Computed values

At the LAK on r²SCAN geometries level, an O atom (bonded to 3 Ga; 2.81 Å from the defect) at interstitial H (charge -1; as H on metal; nearest metals Ga at 1.6 Å, Zn at 1.8 Å, Ga at 2.9 Å, In at 3.0 Å and Ga at 3.2 Å) in amorphous InGaZnO4 (remark: such values missed their lab check; a learned potential made the glass; usually not the lowest form at this charge) shows an electric quadrupole coupling constant C_Q of the O-17 nucleus of 4.04 MHz.